DFT results

* LaTaN2O [Pmc21], Lu substituting for La (8-fold site), 1 in 8: r2SCAN+D3(BJ) substitution energy 0.48 eV
* Sn3PtS6Se2 [P3m1], As substituting for Se (next to 3 Pt), 1 in 6: rVV10 substitution energy 0.64 eV
* SrMgAu$_{2}$Ge$_{2}$ [C2/m], indium substituting for gold, 1-in-8 replacement: PBEsol (remark: doubtful) substitution energy 1.02 eV
* SrCu [P6$_{3}$/mmc], zinc substituting for copper (site 2 of 2), 1-in-16 replacement: r2SCAN substitution energy -0.25 eV
* IrSF [R3m], antimony substituting for sulfur, 1-in-16 replacement: HSE06+D3(BJ) (remark: doubtful: it includes the strain energy of another functional's geometry) substitution energy 2.24 eV
* AgBi$_{2}$S$_{3}$F [P2$_{1}$/m], arsenic substituting for sulfur (6-fold site), 1-in-12 replacement: HSE06 (remark: doubtful: it includes the strain energy of another functional's geometry) substitution energy 1.58 eV
* ordered K$_{0.5}$Na$_{0.5}$CuTe [P-3m1], bismuth substituting for tellurium, 1-in-8 replacement: PBEsol substitution energy 1.60 eV
* In3Al3P2As4 [P3m1], Si substituting for P (next to 4 Al), 1 in 6: HSE06 (remark: doubtful: it includes the strain energy of another functional's geometry) substitution energy 2.49 eV
* LaPdP [P6$_{3}$/mmc], platinum substituting for palladium, 1-in-8 replacement: r2SCAN+SOC substitution energy -0.25 eV
* In3Ga5P2As6 [Cm], Se substituting for As (site 2 of 6), 1 in 18: PBEsol (remark: doubtful) substitution energy -0.01 eV
* Zr$_{6}$VSb$_{2}$ [P31m], indium substituting for antimony, 1-in-6 replacement: MS-PBEl (remark: doubtful: it includes the strain energy of another functional's geometry) substitution energy 1.37 eV
* Hf$_{3}$Ti$_{2}$Ge$_{3}$ [P6$_{3}$/mcm], tin substituting for germanium, 1-in-12 replacement: PBEsol substitution energy 1.10 eV
* PdIn [Pm-3m], Y substituting for Pd, 1 in 16: PET-MAD-S 1.6 (machine-learned potential) substitution energy 0.75 eV
* ordered La$_{4}$Ge$_{2.5}$Sn$_{0.5}$ [I-4], arsenic substituting for germanium (site 1 of 2), 1-in-10 replacement: HSE06 substitution energy -1.33 eV
* ytterbium nickel borocarbide (YbNi$_{2}$B$_{2}$C) [I4/mmm], phosphorus substituting for carbon, 1-in-5 replacement: r2SCAN+SOC (remark: doubtful: it includes the strain energy of another functional's geometry) substitution energy 1.26 eV
* Co$_{3}$Al$_{3}$Si [R-3m], bismuth substituting for silicon, 1-in-4 replacement: LDA (remark: doubtful: it includes the strain energy of another functional's geometry) substitution energy 2.78 eV
* tetra-auricupride (AuCu), antimony substituting for copper, 1-in-16 replacement: BEEF-vdW (remark: doubtful: it includes the strain energy of another functional's geometry) substitution energy 0.59 eV
* Pt$_{2}$CuZn [P4/mmm], palladium substituting for copper, 1-in-8 replacement: OFR2 (remark: doubtful: it includes the strain energy of another functional's geometry) substitution energy 0.44 eV
* CoCu$_{3}$Al$_{6}$ [P3m1], zinc substituting for aluminum (site 6 of 6), 1-in-18 replacement: WC (remark: doubtful: it includes the strain energy of another functional's geometry) substitution energy -0.05 eV
* BaB$_{2}$GeO$_{6}$ [R-3], sulfur substituting for oxygen, 1-in-24 replacement: r2SCAN substitution energy 4.07 eV
* Ti$_{4}$C$_{3}$O [Cmmm], boron substituting for carbon (site 2 of 2), 1-in-12 replacement: PBEsol substitution energy 0.84 eV
* VMnCoSi [F-43m], titanium substituting for vanadium, 1-in-8 replacement: PET-OMat-S (machine-learned potential) substitution energy -0.77 eV
* PdAl$_{2}$ [Fm-3m], cobalt substituting for palladium, 1-in-8 replacement: MACE-MPA-0 (machine-learned potential) substitution energy 0.90 eV
* wurtzite GaN [P63mc], Mo substituting for Ga, 1 in 18: PBEsol substitution energy 3.74 eV
* ordered In$_{0.75}$Al$_{0.25}$As [Cm], iron substituting for aluminum (site 2 of 2), 1-in-6 replacement: HSE06 substitution energy 1.58 eV
* Ba2ZnBi2 [C2/c], S substituting for Bi, 1 in 12: LDA substitution energy -1.23 eV
* Hg$_{2}$Zn$_{4}$S$_{5}$Se [P3m1], indium substituting for mercury (site 1 of 2), 1-in-6 replacement: PET-OMat-S+D3(BJ) (machine-learned potential) substitution energy -0.61 eV
* In$_{2}$Ga$_{5}$P$_{7}$ [Cm], tin substituting for indium (site 2 of 2), 1-in-4 replacement: PBEsol (remark: doubtful: it relaxed to a cell whose proportions differ from the given one's by over 8%) substitution energy 1.17 eV
* MgScTaO5 [Amm2], F substituting for O (site 2 of 6), 1 in 30: r2SCAN+rVV10 (remark: doubtful: it includes the strain energy of another functional's geometry) substitution energy 1.86 eV
* Pd$_{3}$Te$_{4}$ [C2/m], bromine substituting for tellurium (4-fold site), 1-in-16 replacement: r2SCAN substitution energy -0.10 eV
* Mo$_{2}$RhCo [P4/mmm], niobium substituting for molybdenum, 1-in-16 replacement: HSE06 substitution energy -0.58 eV
* β-molybdenum digermanide [I4/mmm], antimony substituting for germanium, 1-in-18 replacement: LDA (remark: doubtful: it includes the strain energy of another functional's geometry) substitution energy 0.98 eV